{"compound": "rutile TiO2 with 2 Er for Ti and 1 O vacancy in 12 formula units", "system": "lowest arrangement found, stress-free, space group P1, the ideal rutile cell's axes a ≤ b", "method": "LDA", "remark": "not checked against measurements; the rutile cell can't hold a distortion that may lower it; functionals disagree on whether it's polar; the cell is polar, so this may be a frozen ferroelectric's response; undoped rutile TiO2 comes out much too soft; includes local shifts around the defects", "ionic polarisation using formal charges [μC cm⁻²]": 9.0}
{"compound": "rutile-phase TiO2 containing 1 Y in place of Ti and 1 F in place of O per 16 formula units", "system": "lowest-energy config. found, stress = 0, SG Cm, ideal rutile axes, a ≤ b", "method": "LDA", "remark": "not checked against measurements; the rutile cell can't hold a distortion that may lower it; functionals disagree on how polar it is; the cell is polar, so this may be a frozen ferroelectric's response; undoped rutile TiO2 comes out much too soft; includes local shifts around the defects", "ionic polarisation using formal charges [μC cm⁻²]": 1.8}
{"compound": "Be-doped rutile TiO2 (1 Be on Ti sites and 1 on interstitial sites per 8 f.u.)", "system": "lowest-energy configuration in the search, zero-stress geometry, symmetry P1, a ≤ b along the parent rutile axes", "method": "r2SCAN+rVV10", "remark": "not checked against measurements; the rutile cell is partly reconstructed; the cell is polar, so this may be a frozen ferroelectric's response; undoped rutile TiO2 comes out much too soft; includes local shifts around the defects", "ionic polarisation using formal charges [μC cm⁻²]": 33.3}
{"compound": "perovskite CaTiO3 with 1 Al for Ti and 1 F for O in 8 formula units", "system": "lowest arrangement found, stress-free, space group P1, pseudocubic axes a ≤ b ≤ c", "method": "r2SCAN+rVV10", "remark": "not checked against measurements; the cell is polar, so this may be a frozen ferroelectric's response; includes local shifts around the defects", "ionic polarisation using formal charges [μC cm⁻²]": 5.4}
{"compound": "TiO2/GeO2 superlattice (rutile phase, (001) stacking)", "system": "3/3 cation-layer stacking, stress-free Amm2 structure, axes of the ideal rutile cell, a ≤ b", "method": "LDA", "remark": "not checked against measurements; the cell is polar, so this may be a frozen ferroelectric's response; undoped rutile TiO2 comes out much too soft", "ionic polarisation using formal charges [μC cm⁻²]": 11.3}
{"compound": "TiO2/ZrO2 superlattice (rutile phase, (100) stacking)", "system": "monoclinic Pc, 2:2 cation planes per period, zero-stress geometry, ideal rutile frame", "method": "r2SCAN+rVV10", "remark": "not checked against measurements; the cell is polar, so this may be a frozen ferroelectric's response; undoped rutile TiO2 comes out much too soft", "ionic polarisation using formal charges [μC cm⁻²]": 21.5}
{"compound": "(Gd + Ta)-doped rutile TiO2 (8-f.u. cell, Ti sites substituted with 1 Gd and 1 Ta)", "system": "lowest-energy configuration in the search, zero-stress geometry, symmetry P1, a ≤ b along the parent rutile axes", "method": "LDA", "remark": "not checked against measurements; the cell is polar, so this may be a frozen ferroelectric's response; undoped rutile TiO2 comes out much too soft; includes local shifts around the defects", "ionic polarisation using formal charges [μC cm⁻²]": 5.0}
{"compound": "perovskite SrTiO3 with 3 Ba for Sr in 4 formula units", "system": "lowest arrangement found, (001) film at 0% biaxial strain, space group Pm, pseudocubic axes a ≤ b", "method": "r2SCAN+rVV10", "remark": "not checked against measurements; for one orientation of the dopants; the cell is polar, so this may be a frozen ferroelectric's response; omits the quantum motion that keeps real SrTiO3 non-polar; includes local shifts around the defects", "ionic polarisation using formal charges [μC cm⁻²]": 21.0}
{"compound": "rutile cell of 16 TiO2 formula units with 2 Ti replaced with Al and 1 O atom removed", "system": "lowest-energy configuration found, (101) film under +2% biaxial strain, space group P1, ideal rutile axes", "method": "r2SCAN+rVV10", "remark": "not checked against measurements; the rutile cell can't hold a distortion that may lower it; for one orientation of the dopants; the cell is polar, so this may be a frozen ferroelectric's response; undoped rutile TiO2 comes out much too soft; includes local shifts around the defects", "ionic polarisation using formal charges [μC cm⁻²]": 8.2}
{"compound": "perovskite SrTiO3/BaTiO3 (111) superlattice", "system": "2 and 2 cation planes in turn, stress-free, space group Cm, pseudocubic axes a ≤ b ≤ c", "method": "r2SCAN+rVV10", "remark": "not checked against measurements; the cell is polar, so this may be a frozen ferroelectric's response; omits the quantum motion that keeps real SrTiO3 non-polar", "ionic polarisation using formal charges [μC cm⁻²]": 18.4}
{"compound": "rutile cell of 12 TiO2 formula units with 2 Ti replaced with Dy and 1 O atom removed", "system": "lowest-energy configuration in the search, zero-stress geometry, symmetry P1, a ≤ b along the parent rutile axes", "method": "LDA", "remark": "not checked against measurements; the rutile cell is partly reconstructed; the rutile cell can't hold a distortion that may lower it; the cell is polar, so this may be a frozen ferroelectric's response; undoped rutile TiO2 comes out much too soft; includes local shifts around the defects", "ionic polarisation using formal charges [μC cm⁻²]": 14.6}
{"compound": "perovskite phase of KNbO3", "system": "(001)-oriented film under -3% biaxial strain, space group P4mm, pseudocubic setting with a ≤ b", "method": "LDA", "remark": "not checked against measurements; the cell is polar, so this may be a frozen ferroelectric's response", "ionic polarisation using formal charges [μC cm⁻²]": 34.6}